Task: estimate the CCSD(T)//ωB97X-D3(BJ) result for the gas-phase dissociative ionization e⁻ + ZnEt(SH) → ZnEt⁺ + SH + 2 e⁻ (remark: not checked against measurements).
Answer: thermodynamic energy threshold E_thr at 0 K 10.68 eV

Q: What does B2GP-PLYP-D3(BJ)//ωB97X-D3(BJ) give for the gas-phase EI fragmentation pathway TaCl3Br + e⁻ → TaCl2Br + Cl⁺ + 2e⁻ (remark: not checked against measurements; a ground state's spin is unsure)?
A: The thermodynamic energy threshold E_thr at 0 K is 17.42 eV.

Task: estimate the PBE0-D3(BJ)//ωB97X-D3(BJ) result for the gas-phase ion-pair formation e⁻ + ZrCl2(NMe2)2 → ZrCl(NMe2)2⁺ + Cl⁻ + e⁻ (remark: not checked against measurements).
Answer: thermodynamic energy threshold E_thr at 0 K 7.54 eV

Q: What does B2GP-PLYP-D3(BJ)//ωB97X-D3(BJ) give for the gas-phase dissociative electron attachment e⁻ + GeF4(py) → GeF3(py)⁻ (as loosely held pieces) + F (py: pyridine) (remark: not checked against measurements)?
A: The thermodynamic energy threshold E_thr at 0 K is 1.89 eV.

Q: What does PBE0-D3(BJ)//ωB97X-D3(BJ) give for dissociative electron attachment to gas-phase W(CF3)F5 yielding W(CF3)F4⁻ + F (remark: not checked against measurements)?
A: The thermodynamic energy threshold E_thr at 0 K is 1.46 eV.

Task: estimate the PBE0-D3(BJ)//ωB97X-D3(BJ) result for the gas-phase dissociative electron attachment e⁻ + GeHFCl2 → GeHFCl + Cl⁻ (remark: not checked against measurements).
Answer: thermodynamic energy threshold E_thr at 0 K 0.47 eV

Task: estimate the ωB97M-V//ωB97X-D3(BJ) result for the gas-phase dissociative ionization e⁻ + InMe(nBu) → InMe⁺ + nBu + 2 e⁻ (remark: not checked against measurements).
Answer: thermodynamic energy threshold E_thr at 0 K 8.34 eV

Q: What does r2SCAN-D4//ωB97X-D3(BJ) give for dissociative electron attachment to gas-phase GeH(OH)2 yielding Ge(OH)2⁻ + H (remark: not checked against measurements)?
A: The thermodynamic energy threshold E_thr at 0 K is 1.02 eV.

Task: estimate the CCSD(T)//ωB97X-D3(BJ) result for the gas-phase EI fragmentation pathway WF2(OH) + e⁻ → [WF2]⁺ + OH + 2e⁻ (remark: not checked against measurements; a ground state's spin is unsure).
Answer: thermodynamic energy threshold E_thr at 0 K 12.84 eV

Q: What does ωB97M-V//ωB97X-D3(BJ) give for dissociative electron attachment to gas-phase CF3COF yielding CF3CO⁻ + F (parent molecule: trifluoroacetyl fluoride) (remark: not checked against measurements)?
A: The thermodynamic energy threshold E_thr at 0 K is 3.50 eV.

Q: What does CCSD(T)//ωB97X-D3(BJ) give for dissociative ionization of gaseous MoO(OH)2 by electron impact to give MoO(OH) + OH⁺ + 2 e⁻ (remark: not checked against measurements; some of this molecule's thresholds have a large triples correction; a ground state's spin is unsure)?
A: The thermodynamic energy threshold E_thr at 0 K is 17.29 eV.

Q: What does B2GP-PLYP-D3(BJ)//ωB97X-D3(BJ) give for the gas-phase ion-pair formation e⁻ + SiCl2(OiPr) → SiCl2⁻ + OiPr⁺ (rearranged) + e⁻ (remark: not checked against measurements)?
A: The thermodynamic energy threshold E_thr at 0 K is 7.64 eV.